Computed values

PBE predicts that monoclinic ordered Zn0.75Hg0.25Se (space group Pm, monoclinic) has a hole mass (harmonic mean over directions) of 0.177 m_e.

PBE gives ScLa2InO6 (space group R3) (remark: doubtful) a hole mass (harmonic mean over directions) of 1.545 m_e.